Simulation summary

With r2SCAN meta-GGA, we obtain for the (331) face of cubic Sc-Cu-Al compound Sc2CuAl [Fm-3m, No. 225] a work function of 3.6 eV. With r2SCAN meta-GGA, we obtain for the (10-12) face of trigonal Ni-Ir-Ga compound Ni2IrGa3 [P-3m1, No. 164] (ISPIN = 1) a work function of 4.8 eV.